Calculated properties

formula; space group; system; experimental value; functional; result
Al3PSe3; Pc; -; -; r2SCAN; "ρ 3.51 g/cm³; E_compound − E_competing phases 6 meV per atom; cohesive energy 4.03 eV per atom"
RbY2Cl7; C2/m; no spin; -; r2SCAN; "ρ 2.98 g/cm³; cohesive energy 4.39 eV per atom"
TiAgZn; P6₃/mmc; -; -; PBEsol; "ρ 7.99 g/cm³; N(EF) 0.56 per eV per atom"
CH₃I; Pnma; -; -; r2SCAN+rVV10; "ρ 3.09 g/cm³; E_compound − E_competing phases 88 meV per atom; cohesive energy 3.34 eV per atom"
Co3MnF12; C2/c; -; -; r2SCAN+U; "ρ 3.98 g/cm³; E_compound − E_competing phases 20 meV per atom"
D022 NbGa₃; -; -; -; PBE; "ρ 7.79 g/cm³; E_compound − E_competing phases -19 meV per atom; cohesive energy 4.02 eV per atom; N(EF) 0.18 per eV per atom"
Cs₂Rb₅K₂Br₉; Amm2; -; -; r2SCAN+rVV10; "ρ 3.08 g/cm³; cohesive energy 3.08 eV per atom"
Mn₅Fe₂S₈; I4̄m2; -; -; r2SCAN; "ρ 3.37 g/cm³; E_compound − E_competing phases 31 meV per atom; cohesive energy 4.17 eV per atom"
Sr3Mn2As3H; P-62m; -; -; r2SCAN; "ρ 4.40 g/cm³; E_compound − E_competing phases 138 meV per atom; cohesive energy 3.42 eV per atom"
V₅IrSi₂; Pm; -; -; r2SCAN; "ρ 8.17 g/cm³; E_compound − E_competing phases 7 meV per atom; cohesive energy 5.62 eV per atom; N(EF) 0.59 per eV per atom"
CoSbSe; Pmn2₁; -; CoSbSe (marcasite type, Pnnm): density = 7.68 g/cm³ (298 K, X-ray density); r2SCAN; "ρ 7.74 g/cm³; E_compound − E_competing phases -46 meV per atom; cohesive energy 3.57 eV per atom"
Cs₃HoO₃; C2/m; -; -; r2SCAN; "ρ 5.41 g/cm³; E_compound − E_competing phases 26 meV per atom"
RbHg₂F₆; Fm3̄m; -; -; r2SCAN; "ρ 5.86 g/cm³; E_compound − E_competing phases 37 meV per atom; cohesive energy 2.56 eV per atom; N(EF) 0.25 per eV per atom"
PaRh₂Ga; Fm3̄m; -; -; r2SCAN; "ρ 11.95 g/cm³; cohesive energy 5.71 eV per atom; N(EF) 1.09 per eV per atom"
Ca2FeN2; Ibam; -; -; r2SCAN; "ρ 3.88 g/cm³; cohesive energy 4.30 eV per atom"
matlockite-type CaIF; P4/nmm; -; -; vdW-DF-cx; "ρ 4.36 g/cm³; E_compound − E_competing phases -18 meV per atom"